interstitial H defect in the near-interface region of an amorphous HfO₂/monolayer MoS₂ stack, 0.5 Å into the amorphous HfO2 from interface 2, bonded to 1 O at charge +1, bonded to 1 S at charge -1, Fermi level at the VBM of monolayer MoS2, against H2 molecules by HSE06+D3(BJ) (remark: one site in one model; not checked against measurements) -> defect formation energy in charge state +1 -2.83 eV, defect formation energy in charge state -1 3.15 eV